First-principles data

At the HSE level, a Zn antisite on the In site in IGZO in P2/m, No. 10 (Ga and Zn ordered in rows, charge 0, spin 1/2, on the In site with 6 O at a mean 2.19 Å, about C2h symmetry, nucleus: O with 2 Zn at 2.00 to 2.04 Å and 2 In at 2.18 Å, with the most spin, mean of 4 alike) shows an isotropic ¹⁷O hyperfine constant A_iso of -23.7 MHz, an anisotropic ¹⁷O hyperfine coupling constant b (A∥ = a + 2b) of -31.8 MHz, a ¹⁷O nuclear quadrupole coupling e²Qq/h of -3.72 MHz, a η_Q of 0.10, an atomic spin population (Voronoi partitioning) of 0.196 electrons and a s contribution to the site's PAW-sphere spin magnetisation of 0.004 electrons.